barium calcium sulfide (Ba₃CaS₄) in Cmmm was studied in GAM, where its calculated bandgap energy equals 2.4 eV.